Compound, Symmetry, Case, Functional, Result
cubic Y2MgSn, Fm-3m, "wavelength: 633, thickness: 10", PBEsol, spectrally averaged (700–1350 nm) volume-normalised absorption of a small nanosphere in water 5.1 μm² per μm³; avg. imaginary dielectric constant from band-to-band transitions (800–2500 nm) 28.6
AgSb6PTe2, R-3m, -, r2SCAN, spectrally averaged (700–1350 nm) volume-normalised absorption of a small nanosphere in water 1.3 μm² per μm³; spectrally averaged (400–700 nm) volume-normalised absorption of a small nanosphere in water 5.1 μm² per μm³
Pd2CuAl3, P-3m1, -, r2SCAN, spectrally averaged (700–1350 nm) volume-normalised absorption of a small nanosphere in water 5.5 μm² per μm³; spectrally averaged (400–700 nm) volume-normalised absorption of a small nanosphere in water 21.0 μm² per μm³
ScTiNi2Si2, P21/m, -, r2SCAN, spectrally averaged (700–1350 nm) volume-normalised absorption of a small nanosphere in water 4.6 μm² per μm³; spectrally averaged (400–700 nm) volume-normalised absorption of a small nanosphere in water 15.3 μm² per μm³
tetragonal NbW2Al, P42/mmc, "wavelength: 633, thickness: 10", PBEsol, spectrally averaged (700–1350 nm) volume-normalised absorption of a small nanosphere in water 3.2 μm² per μm³; avg. imaginary dielectric constant from band-to-band transitions (800–2500 nm) 52.6
NiAs-type titanium monosulphide, -, -, r2SCAN, spectrally averaged (700–1350 nm) volume-normalised absorption of a small nanosphere in water 5.4 μm² per μm³; spectrally averaged (400–700 nm) volume-normalised absorption of a small nanosphere in water 20.4 μm² per μm³
hexagonal LuMgPd, P-62m, -, r2SCAN, spectrally averaged (700–1350 nm) volume-normalised absorption of a small nanosphere in water 4.5 μm² per μm³; spectrally averaged (400–700 nm) volume-normalised absorption of a small nanosphere in water 28.8 μm² per μm³
cubic ZrRu2Zn, Fm-3m, -, r²SCAN+rVV10, spectrally averaged (700–1350 nm) volume-normalised absorption of a small nanosphere in water 5.1 μm² per μm³; spectrally averaged (400–700 nm) volume-normalised absorption of a small nanosphere in water 13.9 μm² per μm³
cubic LiMg2Pt, Fm-3m, -, r2SCAN, spectrally averaged (700–1350 nm) volume-normalised absorption of a small nanosphere in water 2.6 μm² per μm³; spectrally averaged (400–700 nm) volume-normalised absorption of a small nanosphere in water 34.9 μm² per μm³
orthorhombic Ir4ZnB3, Pmmm, "wavelength: 633, thickness: 10", PBEsol, spectrally averaged (700–1350 nm) volume-normalised absorption of a small nanosphere in water 7.9 μm² per μm³; avg. imaginary dielectric constant from band-to-band transitions (800–2500 nm) 22.1
YCoC, P42/mmc, -, r²SCAN+rVV10, spectrally averaged (700–1350 nm) volume-normalised absorption of a small nanosphere in water 5.1 μm² per μm³; spectrally averaged (400–700 nm) volume-normalised absorption of a small nanosphere in water 16.5 μm² per μm³
monoclinic Y2C2I, C2/m, -, r²SCAN+rVV10, spectrally averaged (700–1350 nm) volume-normalised absorption of a small nanosphere in water 9.2 μm² per μm³; spectrally averaged (400–700 nm) volume-normalised absorption of a small nanosphere in water 23.8 μm² per μm³
orthorhombic ScZrTi2Ni2, Pmc21, -, r2SCAN, spectrally averaged (700–1350 nm) volume-normalised absorption of a small nanosphere in water 4.5 μm² per μm³; spectrally averaged (400–700 nm) volume-normalised absorption of a small nanosphere in water 12.3 μm² per μm³
tetragonal Pd3Si, I4/mcm, "wavelength: 633, thickness: 10", PBEsol, spectrally averaged (700–1350 nm) volume-normalised absorption of a small nanosphere in water 3.6 μm² per μm³; avg. imaginary dielectric constant from band-to-band transitions (800–2500 nm) 43.7
hexagonal YRh4Al6, P-6m2, -, r2SCAN, spectrally averaged (700–1350 nm) volume-normalised absorption of a small nanosphere in water 4.8 μm² per μm³; spectrally averaged (400–700 nm) volume-normalised absorption of a small nanosphere in water 19.1 μm² per μm³
monoclinic PdNb2Te6, C2/m, -, r²SCAN+rVV10, spectrally averaged (700–1350 nm) volume-normalised absorption of a small nanosphere in water 3.7 μm² per μm³; spectrally averaged (400–700 nm) volume-normalised absorption of a small nanosphere in water 11.8 μm² per μm³
cubic YNi2Zn, Fm-3m, -, r2SCAN, spectrally averaged (700–1350 nm) volume-normalised absorption of a small nanosphere in water 6.3 μm² per μm³; spectrally averaged (400–700 nm) volume-normalised absorption of a small nanosphere in water 24.2 μm² per μm³
hexagonal Ti2AuN, P63/mmc, -, r²SCAN+rVV10, spectrally averaged (700–1350 nm) volume-normalised absorption of a small nanosphere in water 4.5 μm² per μm³; spectrally averaged (400–700 nm) volume-normalised absorption of a small nanosphere in water 15.6 μm² per μm³
hexagonal zirconium monotelluride (ZrTe), P63/mmc, -, r²SCAN+rVV10, spectrally averaged (700–1350 nm) volume-normalised absorption of a small nanosphere in water 7.7 μm² per μm³; spectrally averaged (400–700 nm) volume-normalised absorption of a small nanosphere in water 15.8 μm² per μm³
Y2In, P63/mmc, -, r2SCAN, spectrally averaged (700–1350 nm) volume-normalised absorption of a small nanosphere in water 5.6 μm² per μm³; spectrally averaged (400–700 nm) volume-normalised absorption of a small nanosphere in water 18.4 μm² per μm³
hexagonal SrNi2Ge, P63/mmc, -, r2SCAN, spectrally averaged (700–1350 nm) volume-normalised absorption of a small nanosphere in water 6.8 μm² per μm³; spectrally averaged (400–700 nm) volume-normalised absorption of a small nanosphere in water 28.0 μm² per μm³
CaNiGe, Pnma, -, r2SCAN, spectrally averaged (700–1350 nm) volume-normalised absorption of a small nanosphere in water 8.6 μm² per μm³; spectrally averaged (400–700 nm) volume-normalised absorption of a small nanosphere in water 21.7 μm² per μm³
cubic MgZrRu2, Fm-3m, -, r²SCAN+rVV10, spectrally averaged (700–1350 nm) volume-normalised absorption of a small nanosphere in water 3.5 μm² per μm³; spectrally averaged (400–700 nm) volume-normalised absorption of a small nanosphere in water 16.2 μm² per μm³
cubic ZrMoTc2, Fm-3m, -, r2SCAN, spectrally averaged (700–1350 nm) volume-normalised absorption of a small nanosphere in water 2.3 μm² per μm³; spectrally averaged (400–700 nm) volume-normalised absorption of a small nanosphere in water 7.5 μm² per μm³